Computed values

[MoO₂(O₂)₂]²⁻(aq), roughly pentagonal pyramidal, singlet, ligand bound by 4 O; ligand, in any protonation state: peroxide; B3LYP-D4/C-PCM with no outer waters; distance from the molybdenum center to the ligand's closest coordinating oxygen 1.945 Å; longest bond length from Mo to the ligand's O 2.067 Å; bond distance between molybdenum and the oxo oxygen 1.741 Å